Calculated properties

Compound & Space group & Case & Theory & Remark & Result \\
\hline
strontium actinium aluminum oxide SrAcAl3O7 & Cmm2, no. 35 & T/K = 600 & r2SCAN & - & frequency ω at which the normalized cumulative κL of 100 nm grains reaches 50% 61 cm^-1; frequency ω at which the normalized cumulative κL of 100 nm grains reaches 90% 420 cm^-1 \\
calcium magnesium nickel fluoride CaMgNiF6 & P-31c, no. 163 & - & r2SCAN+U & without LO-TO splitting & highest optical phonon frequency at Γ 537 cm^-1 \\
ZrTiO4 & P2/c & at 600 K & r2SCAN & - & intragrain lattice thermal conductivity along a for a grain size of 100 nm 3.3 W/m·K; κL ∥ b (within one 100 nm grain) 2.7 W/m·K; lattice thermal conductivity along the c axis within a single 100 nm grain 3.8 W/m·K \\
copper indium chromium oxide Cu2InCrO4 & P-3m1, no. 164 & T/K = 300 & r2SCAN+U & - & third-order anharmonic force in classically sampled thermal configurations as a percent of the harmonic force 18; percent of heat-carrying phonon scattering due to four-phonon processes 12; coherence contribution to lattice thermal conductivity in percent 0.00 \\
MnTaWO6 & P42nm & at 300 K & r2SCAN+U & - & phononic part of the thermal conductivity 6.4 W/m·K; lattice thermal conductivity κ_pure of isotopically pure material 6.5 W/m·K; κ_lat (grain size 100 nm) 4.4 W/m·K; phonon thermal diffusivity 2.4 mm²/s; CV per unit volume 2.72 MJ/(m³ K); heat-capacity-weighted anharmonic linewidth (% of frequency) 2.5 \\
cadmium zinc cobalt fluoride CdZnCo2F8 & Cmmm, no. 65 & - & r2SCAN+U & - & vibrational free energy at 50 K 46 meV/atom; vibrational free energy at 100 K 44 meV/atom; vibrational free energy at 200 K 31 meV/atom; vibrational free energy at 298 K 8 meV/atom; vibrational free energy at 600 K -101 meV/atom; vibrational free energy at 1000 K -303 meV/atom \\
Sr2GeTe2S2 & P2_1/m, no. 11 & - & HSE06+SOC & - & intrinsic S at T = 600 K (DOS scattering model) -207 μV K⁻¹; intrinsic S at T = 900 K (DOS scattering model) -199 μV K⁻¹ \\
FeB2 (iron diboride) & Pnma, no. 62 & T/K = 600 & r2SCAN & - & frequency ω at which the normalized cumulative κL of 100 nm grains reaches 50% 210 cm^-1; frequency ω at which the normalized cumulative κL of 100 nm grains reaches 90% 354 cm^-1 \\
indium gallium oxide InGaO2 & R-3m, no. 166 & hole carriers & HSE06+SOC & - & absolute Seebeck coefficient S(T = 600 K) at doping level N = 1e+18 cm⁻³ 97 μV K⁻¹; absolute Seebeck coefficient S(T = 600 K) at doping level N = 1e+19 cm⁻³ 108 μV K⁻¹; absolute Seebeck coefficient S(T = 600 K) at doping level N = 1e+20 cm⁻³ 61 μV K⁻¹ \\
Cs2Ti(IO3)6 & R-3, no. 148 & - & r2SCAN & - & vibrational free energy at 50 K 59 meV/atom; vibrational free energy at 100 K 56 meV/atom; vibrational free energy at 200 K 41 meV/atom; vibrational free energy at 298 K 18 meV/atom; vibrational free energy at 600 K -90 meV/atom; vibrational free energy at 1000 K -289 meV/atom \\
Tm-Au-Sn compound Tm2Au2Sn & P4_2/mnm, no. 136 & - & r2SCAN & - & room-temperature resistivity 39 micro-ohm cm \\
BaSrMgTeO6 & F-43m, no. 216 & - & r2SCAN & - & average self-force constant of Ba 150 N/m; average self-force constant of Sr 77 N/m; average self-force constant of Mg 142 N/m; average self-force constant of Te 774 N/m; average self-force constant of O 198 N/m \\
Ba3SiO5 (tribarium silicate) & I4/mcm, no. 140 & electrons in the conduction band & HSE06+SOC & - & absolute Seebeck coefficient S(T = 900 K) at doping level N = 1e+18 cm⁻³ -760 μV K⁻¹; absolute Seebeck coefficient S(T = 900 K) at doping level N = 1e+19 cm⁻³ -561 μV K⁻¹; absolute Seebeck coefficient S(T = 900 K) at doping level N = 1e+20 cm⁻³ -363 μV K⁻¹; absolute Seebeck coefficient S(T = 900 K) at doping level N = 1e+21 cm⁻³ -162 μV K⁻¹ \\
ZrAl3-type Pd3In & I4/mmm, no. 139 & Pd 3d photoelectron line, reference: palladium, in space group 225 & r2SCAN & - & EB referred to the Fermi level 335.59 eV; core-level shift 0.51 eV; core-level shift excluding final-state screening -0.14 eV; final-state contribution to the CLS 0.64 eV \\
B1 zinc monoselenide & - & electrons in the conduction band & HSE06+SOC & - & absolute Seebeck coefficient S(T = 900 K) at doping level N = 1e+18 cm⁻³ 40 μV K⁻¹; absolute Seebeck coefficient S(T = 900 K) at doping level N = 1e+19 cm⁻³ 38 μV K⁻¹; absolute Seebeck coefficient S(T = 900 K) at doping level N = 1e+20 cm⁻³ 22 μV K⁻¹ \\
Cu2CdSiTe2S2 & Fmm2 & holes & HSE06+SOC & - & absolute Seebeck coefficient S(T = 600 K) at doping level N = 1e+18 cm⁻³ 649 μV K⁻¹; absolute Seebeck coefficient S(T = 600 K) at doping level N = 1e+19 cm⁻³ 452 μV K⁻¹; absolute Seebeck coefficient S(T = 600 K) at doping level N = 1e+20 cm⁻³ 266 μV K⁻¹; absolute Seebeck coefficient S(T = 600 K) at doping level N = 1e+21 cm⁻³ 108 μV K⁻¹ \\